Computed values

With HSE06, we obtain for V<sub>3</sub>SnN in Pm-3m a calculated E<sub>gap</sub> of 0.00 eV.
When HF (solid, Cmc21) at ambient pressure is measured, the density is 1.663 g/cm³ (solid state). Calculations on HF in Cmc2<sub>1</sub> (at 1 gigapascals) with HSE06+D3 yield a unit-cell parameter c of 4.055 Å, a density of 2.033 g cm⁻³, a ⟨d<sub>NN</sub>⟩ of 0.984 Å and an average first-shell bond length around the F site of 0.984 Å.
Calculations on GaSb<sub>3</sub>Se<sub>3</sub>Te<sub>3</sub> in Pm with HSE06 (remark: doubtful: the gap is so narrow that the bands may be crossed or inverted) yield a calculated E<sub>g</sub> (direct) of 0.688 eV.
With r²SCAN, we obtain for GaPOS<sub>3</sub> in P1 (+2.4% uniaxial strain parallel to [001]) a softest optical mode frequency at q = 0 (negative if unstable) of 91.92 cm^-1, a relative permittivity ε<sub>r</sub> (electronic contribution, averaged over directions) of 4.366 and a direction-averaged n(0) of 2.090.
Calculations on Be6S5O in P31m with HSE06 yield a density of 2.489 g cm⁻³, a ⟨d<sub>NN</sub>⟩ of 1.912 Å, a lattice parameter a of 5.724 Å, a unit-cell parameter c of 5.418 Å, an average bond length from O to its 4 closest atoms of 1.709 Å and an average bond length from S to its 4 closest atoms of 2.102 Å.
Calculations on SnPtGe in F-43m with AM05 yield a C<sub>44</sub> of 13.63 GPa, a Poisson's ratio (Voigt–Reuss–Hill average) of 0.428, a polycrystalline P-wave velocity of 3.660 km s⁻¹, a transverse wave speed c<sub>T</sub> in a polycrystalline solid of 1.300 km s⁻¹ and a Debye characteristic temperature from elastic data of 160.8 K.
Calculations on chalcostibite CuSbS<sub>2</sub> (-1.5% uniaxial strain parallel to [100]) with PET-MAD-S 1.6 (machine-learned potential) yield a strain energy E<sub>s</sub> of 1.409 meV/atom and a uniaxial stress (+ tensile, − compressive) of -1.444 GPa.
Calculations on FeRhAl2 in P4/mmm with PBEsol yield a bulk elastic modulus of 203 GPa.
Calculations on 4H-SnS<sub>2</sub> (shear strain of +3.6% between the [0001] and [1-100] directions) with rVV10 yield a softest optical mode frequency at q = 0 (negative if unstable) of 25.99 cm^-1.
With r²SCAN, we obtain for CaPd2AsP3 in Imm2 (+2.4% biaxial strain in the (001) plane, other dimensions held) a softest optical mode frequency at q = 0 (negative if unstable) of 29.15 cm^-1.
Calculations on TiNi<sub>2</sub>Si<sub>2</sub> in I4/mmm with RPA@r2SCAN yield an enthalpy of formation of -0.54 eV atom⁻¹.
With rVV10, we obtain for AlClI2 in P1 a cell volume per atom of 32.3 Å³/atom.
When ZnTiO3 (ilmenite, R-3) is measured, the static permittivity is 19 (ceramic, microwave, 10 GHz). With r²SCAN, we obtain for ZnTiO<sub>3</sub> in P-1 a static k value of 15.5.
With r²SCAN, we obtain for ordered Mg<sub>0.75</sub>Zn<sub>0.25</sub>Se in Amm2 a m<sub>h</sub>* (harmonic average over directions) of 0.469 m_e.
With MACE-MPA-0 (machine-learned potential), we obtain for Ti<sub>2</sub>PtCuIn<sub>2</sub> in P-6m2 a cell volume per atom of 17.1 Å³/atom.
Calculations on 3R-AgInO<sub>2</sub> with r²SCAN yield a G<sub>VRH</sub> of 31.56 GPa, a VRH Young's modulus of 87.41 GPa, a C<sub>11</sub> of 180.6 GPa, a C<sub>12</sub> of 75.20 GPa, a C<sub>13</sub> of 86.89 GPa and a C<sub>33</sub> of 322.6 GPa.